Crystal; Space group; Functional; Theoretical SOC-corrected minimum direct gap [eV]
Tl3InF4; No. 31; r2SCAN+rVV10; 1.89
Cs2RbAcCl6; No. 12; r2SCAN+rVV10; 5.69
K3TaTe3S; No. 160; r2SCAN+rVV10; 1.47
La5O4(TeO3)2Cl3; No. 12; r2SCAN; 4.00
RaTiSi3O9; No. 188; r2SCAN; 3.67
CsTlAg2I4; No. 23; r2SCAN+rVV10; 2.54
Ba3Hf2O5S2; No. 139; r2SCAN; 2.90
Np2O5Cl4; No. 2; r2SCAN+rVV10; 0.70
Li2UO4; No. 62; r2SCAN; 1.95
K8Cr4UO18(NO3)2; No. 2; r2SCAN; 2.45
CsKSnI4; No. 107; r2SCAN+rVV10; 0.77
HgZr4(PO4)6; R-3; r2SCAN; 3.02